Li3Sb (Fm-3m)
functional: r2SCAN meta-GGA
closest Li–Li contact distance: 2.83 Å
minimum lithium–antimony bond distance d_min: 2.83 Å

CuUAsN (P4/nmm, No. 129)
functional: r2SCAN meta-GGA
minimum uranium–nitrogen bond distance d_min: 2.26 Å
minimum copper–arsenic bond distance d_min: 2.45 Å

Rh3Zr2Mg (P4/mmm, No. 123)
functional: r2SCAN meta-GGA
minimum zirconium–rhodium bond distance d_min: 2.74 Å
minimum magnesium–rhodium bond distance d_min: 2.82 Å

PdCo2K2Se4 (Fmmm, No. 69)
functional: r2SCAN meta-GGA
minimum cobalt–selenium bond distance d_min: 2.36 Å
minimum palladium–selenium bond distance d_min: 2.46 Å
minimum potassium–selenium bond distance d_min: 3.49 Å

Cs2Cu(CO3)2 (Fdd2)
functional: r2SCAN meta-GGA
minimum carbon–oxygen bond distance d_min: 1.26 Å
minimum copper–oxygen bond distance d_min: 1.92 Å
minimum cesium–oxygen bond distance d_min: 3.03 Å

C13H9NOS (P2_1, No. 4)
functional: r2SCAN+rVV10
minimum carbon–hydrogen bond distance d_min: 1.08 Å
minimum carbon–oxygen bond distance d_min: 1.23 Å
minimum carbon–nitrogen bond distance d_min: 1.33 Å
closest C–C contact distance: 1.38 Å
minimum carbon–sulfur bond distance d_min: 1.74 Å

Ga3Ca2Si (Pmm2, No. 25)
functional: r2SCAN meta-GGA
minimum gallium–silicon bond distance d_min: 2.39 Å
closest Ga–Ga contact distance: 2.40 Å
minimum calcium–gallium bond distance d_min: 3.26 Å
minimum calcium–silicon bond distance d_min: 3.26 Å

CaMnGe (P4/nmm)
functional: r2SCAN meta-GGA
minimum manganese–germanium bond distance d_min: 2.63 Å
minimum calcium–germanium bond distance d_min: 3.11 Å

PbAg2SeS (I4cm, No. 108)
functional: r2SCAN+rVV10
minimum silver–sulfur bond distance d_min: 2.52 Å
minimum lead–sulfur bond distance d_min: 2.69 Å
minimum silver–selenium bond distance d_min: 2.71 Å

Ir2MgGe2 (P4/nmm, No. 129)
functional: r2SCAN meta-GGA
minimum iridium–germanium bond distance d_min: 2.42 Å
minimum magnesium–germanium bond distance d_min: 3.03 Å

Cu15Ge4 (I-43d, No. 220)
functional: r2SCAN meta-GGA
minimum copper–germanium bond distance d_min: 2.49 Å
closest Cu–Cu contact distance: 2.50 Å

SnCuSc (P-62m, No. 189)
functional: r2SCAN meta-GGA
minimum copper–tin bond distance d_min: 2.65 Å
minimum scandium–tin bond distance d_min: 2.93 Å

Cu3(TeO3)2Cl2 (C2/m)
functional: r2SCAN+rVV10
minimum tellurium–oxygen bond distance d_min: 1.84 Å
minimum copper–oxygen bond distance d_min: 1.90 Å
minimum copper–chlorine bond distance d_min: 2.28 Å

In6Cu6Ca (Immm, No. 71)
functional: r2SCAN meta-GGA
closest Cu–Cu contact distance: 2.67 Å
minimum copper–indium bond distance d_min: 2.73 Å
minimum calcium–indium bond distance d_min: 3.09 Å

Au3Ag4Pd2 (C2/m, No. 12)
functional: r2SCAN meta-GGA
closest Ag–Ag contact distance: 2.85 Å
minimum palladium–gold bond distance d_min: 2.85 Å

Nb3PoBr7 (P3m1, No. 156)
functional: r2SCAN+rVV10
minimum niobium–bromine bond distance d_min: 2.56 Å
minimum niobium–polonium bond distance d_min: 2.78 Å

IrMoTaZr (F-43m, No. 216)
functional: r2SCAN meta-GGA
minimum tantalum–iridium bond distance d_min: 2.81 Å
minimum tantalum–molybdenum bond distance d_min: 2.81 Å
minimum zirconium–molybdenum bond distance d_min: 2.81 Å

YPb2LiSe4 (P2/m, No. 10)
functional: r2SCAN+rVV10
minimum lithium–selenium bond distance d_min: 2.83 Å
minimum yttrium–selenium bond distance d_min: 2.84 Å
minimum lead–selenium bond distance d_min: 3.05 Å

YCaTeSe (R3m, No. 160)
functional: r2SCAN+rVV10
minimum yttrium–selenium bond distance d_min: 2.91 Å
minimum calcium–selenium bond distance d_min: 2.93 Å
minimum yttrium–tellurium bond distance d_min: 3.07 Å

Fr2HF (I4_1/amd, No. 141)
functional: r2SCAN+rVV10
minimum francium–fluorine bond distance d_min: 3.02 Å
minimum francium–hydrogen bond distance d_min: 3.11 Å

Mn2MoGeN (P4/mbm, No. 127)
functional: r2SCAN meta-GGA
minimum manganese–nitrogen bond distance d_min: 1.97 Å
minimum molybdenum–nitrogen bond distance d_min: 2.07 Å
minimum manganese–germanium bond distance d_min: 2.59 Å

Rh7Y3Ge4 (C2/m, No. 12)
functional: r2SCAN meta-GGA
minimum rhodium–germanium bond distance d_min: 2.45 Å
minimum yttrium–germanium bond distance d_min: 2.88 Å
minimum yttrium–rhodium bond distance d_min: 2.92 Å

ZnPu2F8 (C2/m)
functional: r2SCAN+U
minimum zinc–fluorine bond distance d_min: 1.91 Å
minimum plutonium–fluorine bond distance d_min: 2.23 Å

In4RhLa (Cmcm, No. 63)
functional: r2SCAN meta-GGA
minimum rhodium–indium bond distance d_min: 2.62 Å
closest In–In contact distance: 2.92 Å
minimum lanthanum–indium bond distance d_min: 3.31 Å